First-principles data

| formula | space group | system | method | result |
|---|---|---|---|---|
| Pt2AgAu3 | Amm2 | (100) surface, slab: large | the study of adsorption in BEEF-vdW (on RPBE's structures) | Bayesian error estimate for the OH adsorption energy (BEEF-vdW) 0.18 eV; Bayesian error estimate for the OOH adsorption energy (BEEF-vdW) 0.34 eV; BEEF-vdW ensemble uncertainty in the adsorption energy difference between OH and OOH 0.17 eV |
| Ti6SiN4 | Cmcm, #63 | (130) face | the study of adsorption in BEEF-vdW (on RPBE's structures) | Bayesian error estimate for the OH adsorption energy (BEEF-vdW) 0.29 eV; BEEF-vdW error estimate for E_ads(Cl) 0.18 eV; σ_BEEF-vdW(ΔE_ads(Cl) − ΔE_ads(OH)) 0.15 eV |